Simulation summary

We ran transition-state theory on rev-vdW-DF2 with r²SCAN+rVV10's prefactor on a lone In adatom on an octahedrally coordinated (1T) HfS2 monolayer (remark: the same calculation in r2SCAN+rVV10 missed its lab check on barriers; only a scale, as the barrier is under 3 kT) and found that its rate per path of hopping in the easiest direction (100 °C) is 6.3e+10 s⁻¹, its rate per path of hopping in the easiest direction (250 °C) is 1.4e+11 s⁻¹ and its rate per path of hopping in the easiest direction (400 °C) is 2.3e+11 s⁻¹.